Computed values

NaBe₂H₅ in P321, No. 150 was studied in r2SCAN, where its density equals 1.01 g/cm³ and its cohesive energy equals 2.73 eV/atom.
Ba₂LaNbO₆ in P2₁/c, No. 14 was studied in r2SCAN, where its density equals 6.18 g/cm³ and its cohesive energy equals 6.44 eV/atom.